Calculations on tetragonal ordered Mg0.25Cd0.25Zn0.5Te (P-42m, No. 111) with HLE17 yield a computed Eg (direct) of 1.921 eV.